DFT results

Task: estimate the optB86b-vdW result for the (11-20) surface of TiTaCN (R3m) (9.2 Å film).
Answer: density of states N(E) averaged over approximately E$_F$ ± 0.2 eV 0.359 states/eV per atom